[r²SCAN] Ni3AuGe6 (No. 166): electrons per atom (filled shells, Ge 4p) = 2.7, band centre from the Fermi level (filled shells, Ge 4p) = -4.24 eV
[r²SCAN] Ti5Ga3 (No. 193): electrons per atom (filled shells, Ti 3d) = 2.8, band centre from the Fermi level (filled shells, Ti 3d) = -1.20 eV, electrons per atom (filled shells, Ga 4s) = 1.2, band centre from the Fermi level (filled shells, Ga 4s) = -6.46 eV, electrons per atom (filled shells, Ga 4p) = 2.7, band centre from the Fermi level (filled shells, Ga 4p) = -2.09 eV
[r²SCAN] ErWO4Br (No. 2): electrons per atom (filled shells, Er 5d) = 1.2, band centre from the valence band top (filled shells, Er 5d) = -3.95 eV, electrons per atom (filled shells, W 5d) = 3.1, band centre from the valence band top (filled shells, W 5d) = -5.29 eV, electrons per atom (filled shells, O 2p) = 4.8, band centre from the valence band top (filled shells, O 2p) = -3.79 eV
[r²SCAN] LaPt (Pnma): electrons per atom (filled shells, La 5d) = 2.1, band centre from the Fermi level (filled shells, La 5d) = -2.70 eV, electrons per atom (filled shells, La 4f) = 0.2, band centre from the Fermi level (filled shells, La 4f) = -2.59 eV, electrons per atom (filled shells, Pt 5d) = 8.9, band centre from the Fermi level (filled shells, Pt 5d) = -3.35 eV
[r²SCAN] Eu2VO4(SO4) (No. 119): electrons per atom (filled shells, Eu 5d) = 1.0, band centre from the Fermi level (filled shells, Eu 5d) = -5.25 eV, electrons per atom (filled shells, Eu 4f) = 6.6, band centre from the Fermi level (filled shells, Eu 4f) = -0.65 eV, electrons per atom (filled shells, V 3d) = 2.9, band centre from the Fermi level (filled shells, V 3d) = -5.20 eV
[r²SCAN] Mn3As2 (No. 12): electrons per atom (filled shells, Mn 3d) = 5.5, band centre from the Fermi level (filled shells, Mn 3d) = -3.51 eV, electrons per atom (filled shells, As 4s) = 1.7, band centre from the Fermi level (filled shells, As 4s) = -11.70 eV, electrons per atom (filled shells, As 4p) = 4.3, band centre from the Fermi level (filled shells, As 4p) = -3.77 eV
[r2SCAN+rVV10] NbNi2Te2Se (No. 11): electrons per atom (filled shells, Te 5p) = 4.2, band centre from the Fermi level (filled shells, Te 5p) = -3.39 eV, electrons per atom (filled shells, Se 4p) = 4.4, band centre from the Fermi level (filled shells, Se 4p) = -3.98 eV
[r²SCAN] Mg3RhIn3Ge2 (No. 189): electrons per atom (filled shells, Rh 4d) = 8.6, band centre from the Fermi level (filled shells, Rh 4d) = -2.35 eV, electrons per atom (filled shells, In 5s) = 1.2, band centre from the Fermi level (filled shells, In 5s) = -5.92 eV, electrons per atom (filled shells, In 5p) = 2.3, band centre from the Fermi level (filled shells, In 5p) = -3.61 eV
[r2SCAN+U] Na2Cu3(SeO3)4·4H2O (P21/c): electrons per atom (filled shells, O 2p) = 5.0, band centre from the valence band top (filled shells, O 2p) = -3.01 eV
[r²SCAN] Y4Pd12In (No. 229): electrons per atom (filled shells, In 5p) = 2.2, band centre from the Fermi level (filled shells, In 5p) = -3.30 eV
[r2SCAN+U] NiInGaO4 (No. 74): electrons per atom (filled shells, Ni 3d) = 8.2, band centre from the valence band top (filled shells, Ni 3d) = -2.69 eV, electrons per atom (filled shells, In 5s) = 0.5, band centre from the valence band top (filled shells, In 5s) = -5.54 eV, electrons per atom (filled shells, In 5p) = 0.7, band centre from the valence band top (filled shells, In 5p) = -4.06 eV
[r²SCAN] Nb3CrMn2 (No. 123): electrons per atom (filled shells, Nb 4d) = 4.2, band centre from the Fermi level (filled shells, Nb 4d) = -2.55 eV, electrons per atom (filled shells, Cr 3d) = 5.1, band centre from the Fermi level (filled shells, Cr 3d) = -1.70 eV, electrons per atom (filled shells, Mn 3d) = 5.9, band centre from the Fermi level (filled shells, Mn 3d) = -1.83 eV
[r²SCAN] La3Rh7Pd2 (R-3m): electrons per atom (filled shells, Pd 4d) = 9.2, band centre from the Fermi level (filled shells, Pd 4d) = -3.01 eV
[r²SCAN] LaSc2Ag (P4mm): electrons per atom (filled shells, La 5d) = 2.5, band centre from the Fermi level (filled shells, La 5d) = -1.07 eV, electrons per atom (filled shells, La 4f) = 0.1, band centre from the Fermi level (filled shells, La 4f) = -0.77 eV, electrons per atom (filled shells, Sc 3d) = 1.8, band centre from the Fermi level (filled shells, Sc 3d) = -0.95 eV
[r²SCAN] BaBe2Ge2O7 (No. 31): electrons per atom (filled shells, O 2p) = 5.1, band centre from the valence band top (filled shells, O 2p) = -2.07 eV
[r2SCAN+U+rVV10] Mn7Sb10O18Br8 (P-1): electrons per atom (filled shells, O 2p) = 5.1, band centre from the valence band top (filled shells, O 2p) = -3.98 eV, electrons per atom (filled shells, Br 4p) = 5.6, band centre from the valence band top (filled shells, Br 4p) = -2.41 eV